Computed values

Sr₃MgZr₄(AsO₄)₈ (Cm) / DFT-PBEsol / bulk modulus: 52 GPa